First-principles data

compound  system  theory  remark  potential energy V (zero for the slab at rest with the projectile far away) [eV]
Si(111) surface terminated by one H per top-layer Si, after replacement of 5.2 per nm² of the H by F  one impact of a neutral 25 eV Ar atom, at the instant of maximum force on the projectile, normal incidence onto a 0 K slab, aimed 0.1 Å from the highest Si, flight line 0.10 Å from H (1.5 Å above the top) and 0.10 Å from Si (at the top)  r2SCAN+rVV10 on r2SCAN geometries  not checked against measurements; one trajectory, not a mean  7.32
fluorinated m-HfO2(-111) (18.3 F/nm²)  one impact of a neutral 75 eV Ar atom, normal-incidence trajectory, lateral offset 1.14 Å from F (1.0 Å above top) and 1.30 Å from Hf (0.5 Å below top), T = 0 K, evaluated when the force on the projectile is greatest  RPBE on r2SCAN geometries  not checked against measurements; one trajectory, not a mean  26.55